Computed values

Compound, Case, Functional, Remark, Harmonic wavenumber (intensity-weighted mean) [cm-1]
otherwise H-terminated Si(111), "band of the bend of SiH bonded to three Si (2 modes per cell) at the reacting site after the step Si2H6(g) → Si2H5* + H* (at two neighbouring top atoms (bare Si and bare Si)), slab model with a cell area of 1.2 nm²", GGA-PBEsol, the product may have lower forms, 590